Simulation summary

* the aqueous cleavage of the Si-O bond of SiF3-OSi(OH)3 (a cluster model of SiO2) by HCl, 3 further explicit waters, etchant at 1 mol/L, its parts already together, associative path: r2SCAN-D4/SMD//B3LYP-D4 (remark: this method missed its lab check) ΔG_RC relative to isolated reactants (T = 25 °C) 11.7 kJ mol⁻¹, Gibbs energy of the first transition state relative to the separated reactants (Si-Cl forms and Si-O forms, 25 °C) 74.9 kJ/mol, Gibbs free energy of the first intermediate (adduct) relative to the separated reactants at 25 °C 53.1 kJ mol⁻¹, ΔG of the second intermediate vs. separated reactants (adduct, 25 °C) 51.6 kJ mol⁻¹, Gibbs free energy of TS3 (Si-O bond cleavage) relative to the separated reactants at 25 °C 73.3 kJ mol⁻¹, ΔG_PC relative to isolated reactants (T = 25 °C) 60.7 kJ mol⁻¹
* hydrolytic cleavage of the silicon–germanium bond of the SiGe model compound SiH2(OH)-GeH3 by H2O in an aqueous medium, +3 explicit H2O, pure H2O, associative: PBE0-D3(BJ)/SMD//B3LYP-D4 (remark: this method missed its lab check) ΔG_RC relative to isolated reactants (T = 25 °C) 10.6 kJ mol⁻¹, Gibbs free energy of the first intermediate (adduct) relative to the separated reactants at 25 °C 87.5 kJ mol⁻¹, relative Gibbs energy ΔG of INT2 (bond cleaved, incoming group bound to the central atom, 25 °C, separated reactants as zero) 53.0 kJ mol⁻¹, TS3 Gibbs energy vs. free reactants (2 H transfers, 25 °C) 57.2 kJ mol⁻¹, ΔG_PC relative to isolated reactants (T = 25 °C) -62.1 kJ mol⁻¹
* F⁻ attack on Si(SiH3)F2–H (molecular model of silicon) in water with rupture of the Si–H bond, extra explicit waters: 3, etchant: 1 M, mechanism: associative: ωB97M-V/SMD//B3LYP-D4 (remark: this method missed its lab check) ΔG_RC relative to isolated reactants (T = 25 °C) 35.4 kJ mol⁻¹, Gibbs energy of the first transition state relative to the separated reactants (Si-F forms and Si-O forms, 25 °C) 77.5 kJ/mol, relative Gibbs energy of the intermediate adduct (25 °C, separated reactants taken as zero) 12.9 kJ mol⁻¹, relative Gibbs free energy of transition state 2 at 25 °C (Si–H bond cleavage plus 3 H transfers, separated reactants = 0) 71.4 kJ mol⁻¹, ΔG_PC relative to isolated reactants (T = 25 °C) -107.5 kJ mol⁻¹
* HF-mediated Si–Sn bond scission in the SiGeSn model cluster SiH2(OH)-SnH3 in water, extra explicit waters: 3, etchant: 1 M, mechanism: associative: ωB97M-V/SMD//B3LYP-D4 (remark: this method missed its lab check) ΔG_RC relative to isolated reactants (T = 25 °C) 23.0 kJ mol⁻¹, Gibbs free energy of the first intermediate (adduct) relative to the separated reactants at 25 °C 55.9 kJ mol⁻¹, ΔG of the second intermediate vs. separated reactants (adduct, 25 °C) 8.0 kJ mol⁻¹, Gibbs free energy of TS3 (Si-Sn bond cleavage and H transfer) relative to the separated reactants at 25 °C 41.3 kJ mol⁻¹, INT3 free energy at 25 °C referenced to infinitely separated reactants (after bond scission, with a new group on the reaction center) 19.7 kJ mol⁻¹, relative Gibbs energy of TS4 (hydrogen transfer, 25 °C, separated reactants taken as zero) 23.7 kJ mol⁻¹